Simulation summary

HSE06 hybrid DFT gives cubic Ba2CaSeO6 (110) in Fm-3m (outermost layer 2 O, subsurface Ba2CaSeO2, from the bulk band edges) an ionisation energy of 6.69 eV.
r2SCAN meta-GGA gives ullmannite-type BiIrSe (110) (outermost layer Bi, subsurface BiIrSe, from the bulk band edges) an ionisation energy of 4.77 eV.